{"formula": "pair of neutral Sc and Cu atoms in vacuum", "case": "lowest state found, positive when the dipole vector (− to +) points toward Cu", "xc": "scalar-relativistic r2SCAN", "dipole moment (0.5 Å apart) [D]": -0.59, "dipole moment (0.6 Å apart) [D]": -3.59, "dipole moment (0.7 Å apart) [D]": -4.47, "dipole moment (0.8 Å apart) [D]": -5.07, "dipole moment (0.9 Å apart) [D]": -5.52, "dipole moment (1 Å apart) [D]": -5.74}
{"formula": "gaseous Si(OMe)3(OPh)", "case": "name: trimethoxy(phenoxy)silane", "xc": "ωB97M-V without VV10//ωB97X-D3(BJ)", "dipole moment [D]": 0.80}
{"formula": "gaseous RuO3(OB(OSiH3)2)(OH)", "xc": "ωB97X-D3(BJ)", "remark": "a species has a lower, rearranged form", "dipole moment [D]": 0.89}
{"formula": "gaseous Co(CO)2(NO)(SMe2)", "xc": "PBE0-D3(BJ)", "dipole moment [D]": 4.45, "HOMO energy [eV]": -6.14, "calculated HOMO-LUMO gap [eV]": 4.74, "zero-point energy [kJ/mol]": 266.7, "standard entropy at 298 K [J/(mol K)]": 488, "harmonic wavenumber of the strongest infrared band [cm-1]": 2095}